DFT results

InTi3 (Pm-3n) by r²SCAN → bulk modulus 115 GPa
Ga2ZnPd2Y (P-3m1) by GGA-PBEsol → bulk modulus 107 GPa
Zn5CdS4Se2 (P3m1) by r²SCAN → mean electron effective mass 0.17 electron masses
PbGe2Si5 (Pmm2) by r2SCAN0+SOC → volume 22 Å³ per atom
Zn2InNO2 (Cmc21) by r2SCAN+rVV10 → volume 13 Å³ per atom
RhAgRb2F6 (Fm-3m) by r²SCAN → volume 16 Å³ per atom
MgRbSb (P4/nmm), under 1 GPa by DD-PBE0 → computed band gap 1.9 eV
Bi2Ca2Sr2S (I4/mmm) by r²SCAN (remark: without LO-TO splitting) → highest zone-center phonon frequency 392 cm⁻¹
Tl2Zn (I4/mcm) by PET-OMat-S (machine-learned potential) → lowest optical phonon at the zone centre (negative if imaginary) 36.61 cm⁻¹
PbAgCl3 (Pm) by GGA-PBEsol → elastic Debye temperature 99.30 K
Zn4TaTi (P4/mmm) by GGA-PBEsol → resistivity times mean free path, ρλ (in the basal plane) 9.478 10⁻¹⁶ Ω m², resistivity times mean free path, ρλ (along c) 31.93 10⁻¹⁶ Ω m², Poisson's ratio (Hill average) 0.272, longitudinal speed of sound in a polycrystal 4.948 km/s, transverse speed of sound in a polycrystal 2.768 km/s, elastic Debye temperature 375.3 K
Al2AgS3I (Cm) by GGA-PBEsol → volume 24 Å³ per atom
Al2GaInN4 (P-42m) by DFT-LDA → formation energy -1.0 eV per atom
Cd3MgSTe3 (Pm) by LAK (remark: doubtful: it includes the strain energy of another functional's geometry) → formation energy -0.8 eV per atom
ordered AgI0.5Cl0.5 (P4/mmm) by PET-OMat-S (machine-learned potential) → volume 26 Å³ per atom
WPdPt (Cmcm), +3.6% biaxial strain in the (100) plane, other dimensions held by GGA-PBEsol → density of states within about 0.2 eV of the Fermi level 0.660 states/eV per atom, energy relative to the unstrained cell 75.91 meV/atom, mean in-plane stress, positive in tension 20.70 GPa